{"formula": "(101) surface of α-cristobalite SiO2 with 4.9 Q³ silanols/nm²", "case": "band of the scissor of CH2 bonded to two C (one mode per cell) at the reacting site before the step O-Ru(EtCp)* + N2H4 → O-Ru(NHNH2)* + EtCpH (earlier: Ru(EtCp)(dmpd) binds at O-H and loses dmpd as Hdmpd; dmpd = 2,4-dimethylpentadienyl), simulation cell of 1.6 nm²", "xc": "PBEsol", "remark": "not checked against measurements; another conformer than in r2SCAN+rVV10; rough, from few k-points", "I_IR per cell (in-plane, x + y) [km/mol]": 12}
{"formula": "otherwise pristine 2×1-reconstructed silicon (001) surface", "case": "band of the bend of SiH bonded to Ge and two Si (2 modes per cell) at the reacting site before the step H* + H* → H2(g) (at the two atoms of one dimer (Si-H and Ge-H)), simulation cell of 2.4 nm²", "xc": "r2SCAN+rVV10", "remark": "not checked against measurements", "IR intensity per cell with the field normal to the surface [km/mol]": 0.1}
{"formula": "amorphous InGaZnO4 with 6.9 OH/nm²", "case": "band of the O-H stretch of OH bonded to Al and In (one mode per cell) at the reacting site after the step O-H* + AlMe3 → O-AlMe2* + CH4, simulation cell of 1.2 nm²", "xc": "PBEsol", "remark": "not checked against measurements; one small patch, and a learned potential made the glass; the product may have lower forms; rough, from few k-points", "I_IR per cell (in-plane, x + y) [km/mol]": 21}
{"formula": "β-Si3N4(10-10) with 4.5 NH2 and 4.5 NH per nm²", "case": "band of the symmetric N-C stretch of CH3 bonded to N (3 modes per cell) at the reacting site after the step N-H* + Hf(NMe2)4 → N-Hf(NMe2)3* + HNMe2, 1.3 nm² cell", "xc": "PBEsol", "remark": "not checked against measurements; the product may have lower forms", "IR intensity per cell with the field normal to the surface [km/mol]": 150}